Simulation summary

Calculations on the gas-phase reaction GeH3Br → GeH2Br + H with PBE0-D3(BJ) yield a Ge-H distance to the leaving ligand in the reactant of 1.523 Å, a total Wiberg-Mayer bond order to the leaving ligand of 0.95, a relaxed force constant of the bond that breaks of 275 N/m, a Bader charge on the leaving ligand in the reactant of -0.32 e and an electronic dissociation energy to unrelaxed fragments of 349 kJ/mol.